First-principles data

formula; symmetry; case; theory; remark; workfunction [eV]
hafnium boride (HfB₂); -; film, in (101̄1) orientation,, thickness ≈ 15 Å, Zr substituted for the outermost Hf; hybrid DFT (HSE06); -; 4.09
Pt-Cu compound Pt₃Cu₄; I4/mmm, tetragonal; (100) surface plane, 5.5 Å thin film; DFT (r2SCAN); -; 5.46
Au-Sn-Bi compound Au₃Sn₂Bi₂; C2/m, monoclinic; (110) surface plane, 12.1 Å thin film; DFT (PBEsol); -; 4.45
titanium tantalum germanide (TiTa₂Ge₂); P4/mbm, tetragonal; (100) surface plane, 13.4 Å thin film; hybrid DFT (HSE06); -; 4.27
Ag2Cu3; I4/mmm; (001) surface, 8.7 Å film; DFT (PBEsol); doubtful; 4.49
CoNiCu2; R-3m; (11-20) surface, 4.9 Å film; hybrid DFT (HSE06); doubtful: the cells may be in different spin or electronic states, so their differences needn't come from the stated change; 4.25
PtGaGe; F-43m; (110) surface, 10.5 Å film; r2SCAN+SOC; -; 4.84
Zr-Ti-Cu compound ZrTiCu; -; film, in (110) orientation,, thickness ≈ 9 Å, Au substituted for the outermost Cu; DFT (r2SCAN); doubtful; 4.00
iron nickel germanide (Fe₅Ni₆Ge); -; film, in (001) orientation,, ~10 Å thick, indexed on the ordered crystal's axes; DFT (PBEsol); -; 4.73
Ni-Sn compound NiSn₂; Pnma, orthorhombic; (010) surface plane, 4.0 Å thin film; DFT (PBEsol); -; 4.52
rhodium germanide (Rh₂Ge); -; film, in (100) orientation,, approximately 11 Å thick; DFT (PBEsol); -; 4.62
ZrZn3; P63/mmc; (0001) surface, 10.8 Å film; hybrid DFT (HSE06); -; 3.76